Within r2SCAN meta-GGA, RhAs2 (rhodium arsenide) in P2_1/c is found to have a ΔHf of -0.6 eV per atom.
Within r2SCAN meta-GGA, Bi31FeO32Se16 in P4mm is found to have a ΔHf of -1.0 eV per atom.
Within r2SCAN+rVV10, the (010) surface of Rb2SiS3 in C2/m is found to have a surface energy γ of 0.3 J m⁻².
Interstitial Fe in Ba2Pd9Sb3 (barium palladium antimonide) in C2/c was studied in r2SCAN meta-GGA, where its effective volume of one added iron atom equals 19.8 Å³ and its net spin moment change of the simulation cell after inserting one iron atom equals 3.56 Bohr magnetons.
A neutral Cu vacancy in CuTaS3 in Pnma was studied in r2SCAN meta-GGA, where its vacancy-induced change in total magnetic moment equals 0.00 Bohr magnetons.
Ca2In2O5 (calcium indium oxide) in Ima2 was studied in DD-r2SCANH with spin-orbit coupling, where its computed band gap equals 3.4 eV.
The (116) surface of LuFe2Si2 in I4/mmm was studied in r2SCAN meta-GGA, where its surface energy γ equals 1.9 J m⁻².
KMg5Pt2 in Immm was studied in r2SCAN+rVV10, where its magnetic moment equals 0.0 Bohr magnetons per atom.
Within r2SCAN meta-GGA, intermetallic OsRh36Sn23 in R3 (remark: the magnetic order is undecided) is found to have a maximum atomic magnetic moment μ_max of 1.34 Bohr magnetons, a magnetization of 0.03 T, a magnitude of the spin polarization at the Fermi level of 0.00 % and a ferromagnetic stabilization energy relative to the lowest competing magnetic order of 3 meV per magnetic atom.
the intermetallic LaRh3Ga2(20-21) surface in P6/mmm was studied in r2SCAN meta-GGA, where its surface energy γ equals 1.6 J m⁻².
the intermetallic Fe2Co13(110) surface in C2/m was studied in r2SCAN meta-GGA, where its workfunction equals 4.6 eV.
Within optB86b-vdW, hexagonal K3Bi in P6_3/mmc is found to have a ΔHf of -0.4 eV per atom. As measured, it has a formation enthalpy of -226.5 kJ/mol, or -0.5869 eV/atom.
RbZr2Sb3O12 in R-3c was studied in r2SCAN meta-GGA, where its position of the hole polaron level relative to the valence band edge equals 2.65 eV and its hole self-trapping energy equals 1.038 eV.
BaMg2O3 (barium magnesium oxide) in C2/m was studied in r2SCAN meta-GGA, where its ΔHf equals -2.7 eV per atom.
Ac2SnTe (actinium tin telluride) in I4_1/amd was studied in r2SCAN+rVV10, where its volume equals 39 Å³ per atom.
Hg2Ga(BC4N4)3(CN)4 in P3m1 was studied in HSE06+D3, where its computed band gap equals 6.2 eV.
Within a search for surface states (r2SCAN), zinc-blende CdS in F-43m is found to have a computed extension of empty surface states into the gap from the conduction band edge of 0.00 eV, a computed extent of occupied surface states into the band gap of 0.01 eV and a computed total in-gap energy width of surface states of 0.01 eV.
La3CuGeSe7 in P6_3 was studied in r2SCAN meta-GGA, where its magnetic moment equals 0.0 Bohr magnetons per atom.
Within r2SCAN meta-GGA, Heusler Rh2MnGe in Fm-3m is found to have a maximum atomic magnetic moment μ_max of 3.87 Bohr magnetons, a magnetization of 1.06 T, a magnitude of the spin polarization at the Fermi level of 83 % and a ferromagnetic stabilization energy relative to the lowest competing magnetic order of 144 meV per magnetic atom. Measurements on Rh2MnGe (Fm-3m) find a saturation moment per atom of 1.07 μB (L21, spontaneous magnetisation at 4.2 or 5 K).
Within r2SCAN meta-GGA, Ag20Au15Sn in Pmm2 is found to have a volume of 18 Å³ per atom.
the intermetallic MoZn3(111) surface in Pm-3m was studied in r2SCAN meta-GGA, where its ΔE_ads of undissociated H2O at the r²SCAN level equals -0.74 eV.
intermetallic Fe4In in I4/m was studied in r2SCAN meta-GGA, where its volume equals 14 Å³ per atom.
The (11-23) surface plane of Pd3S2 (palladium sulfide) in R32 was studied in r2SCAN meta-GGA, where its surface energy γ equals 0.7 J m⁻².
Within r2SCAN meta-GGA, the (110) surface plane of matsubaraite (Sr4Ti5Si4O22) in C2/m is found to have a surface energy γ of 1.2 J m⁻².
Pb2O3 in P21/c was studied in r2SCAN meta-GGA, where its theoretical density equals 9.82 g cm⁻³, its energy above the convex hull of competing phases equals 9 meV atom⁻¹ and its cohesive energy Ec equals 3.93 eV per atom. In the lab, it shows a density of 10.05 g/cm³ (monoclinic).
intermetallic BaCu3Al2 in Cmcm was studied in r2SCAN meta-GGA, where its theoretical density equals 5.64 g cm⁻³, its energy above the convex hull of competing phases equals 4 meV atom⁻¹, its cohesive energy Ec equals 3.74 eV per atom and its total DOS at the Fermi energy equals 0.46 per eV per atom.
Within r2SCAN meta-GGA, Rb2Mn2C12O12·2H2O in P21/c is found to have a theoretical density of 2.79 g cm⁻³, an energy above the convex hull of competing phases of 119 meV atom⁻¹ and a cohesive energy Ec of 5.48 eV per atom.
Within HSEsol, BaCu2Te2 in Pnma is found to have a magnetic moment of 0.0 Bohr magnetons per atom.
Within r2SCAN+U, VMo2O6 in P42/mnm is found to have a theoretical density of 5.70 g cm⁻³, an energy above the convex hull of competing phases of 14 meV atom⁻¹ and a total DOS at the Fermi energy of 0.20 per eV per atom.
Within GGA-PBEsol, Ti6IrGa in Pm-3 is found to have a magnetic moment of 0.0 Bohr magnetons per atom.
Within r2SCAN meta-GGA, the (001) surface plane of Nb4CrSi3 (niobium chromium silicide) in I4/mcm is found to have a surface energy γ of 2.3 J m⁻².
Within HSE06 hybrid DFT, Ba2MgH6 (barium magnesium hydride) in P-3m1 is found to have a computed smallest direct gap of 3.98 eV, a computed band gap with SOC of 3.89 eV, a theoretical density of 4.02 g cm⁻³ and an energy above the convex hull of competing phases of -21 meV atom⁻¹.